CrMoN2 in No. 156 (superlattice period 2 + 2) was studied in LDA, where its volume equals 9 Å³ per atom. Within PBEsol, Sr2TiRuO6 in P4/mmm (remark: doubtful) is found to have a density of states within about 0.4 eV of the Fermi level of 0.348 states/eV per atom and a largest spin moment on one atom of 0.001 μB. ordered ScTa0.5Nb0.5O4 in No. 65 (superlattice period 2 + 2) was studied in PBE, where its mean distance from Ta to its 6 nearest neighbours equals 2.009 Å. Within PBEsol, LiLaCdSbAs in No. 47 (superlattice period 2 + 2) is found to have a density of states within about 0.4 eV of the Fermi level of 0.354 states/eV per atom. Within PBEsol, NbW2 in No. 69 is found to have a volume of 16 Å³ per atom. Within r2SCAN, AuCuPd in No. 10 (superlattice period 1 + 1) is found to have a volume of 15 Å³ per atom. VCr in Pm-3m (1 + 1 superlattice) was studied in PET-MAD-S 1.6 (machine-learned potential), where its volume equals 12 Å³ per atom. Within PBEsol, ordered EuSe0.5Te0.5 in No. 123 is found to have a formation energy of -1.9 eV per atom. A 2D form of Cd2AsBr (2L, θ = 180°, Cd atop Br) was studied in SevenNet-l3i5+D3(BJ) (machine-learned potential), where its binding energy of the two layers equals 0.240 J/m². ordered Hg0.5Zn0.5Se0.25S0.25Te0.5 in No. 156 (superlattice period 1 + 1) was studied in SevenNet-0 (machine-learned potential), where its shear modulus (Hill average) equals 12.82 GPa, its Young's modulus (Hill average) equals 35.00 GPa, its elastic constant C11 equals 60.03 GPa, its elastic constant C12 equals 36.59 GPa, its elastic constant C13 equals 31.47 GPa and its elastic constant C33 equals 70.90 GPa. Within WC, BaNi2AsP in No. 65 (superlattice period 1 + 1) is found to have a density of states within about 0.4 eV of the Fermi level of 0.693 states/eV per atom. Within r²SCAN+rVV10, a 2D form of tantalum(IV) sulfide (parallel bilayer, S-on-Ta stacking) is found to have a density of states within about 0.2 eV of the Fermi level of 0.503 states/eV per atom. W2ReMoSe8 in No. 187 (superlattice period 1 + 1) was studied in PBE+D3(BJ), where its volume equals 20 Å³ per atom. Within PBEsol, ordered Ta0.5Nb0.5O2F in No. 123 (superlattice period 1 + 1) (remark: doubtful) is found to have a hole mass (harmonic mean over directions) of 1.752 m_e. LaSiGe in No. 13 (superlattice period 2 + 2) was studied in PBE, where its mean distance from Si to its 3 nearest neighbours equals 2.421 Å and its mean distance from Ge to its 3 nearest neighbours equals 2.536 Å. A 2D form of tin(IV) sulfide was studied in PBE+D3(BJ), where its lattice constant a equals 3.662 Å, its mean distance to the nearest neighbour equals 2.583 Å and its height between the outermost atoms equals 2.969 Å.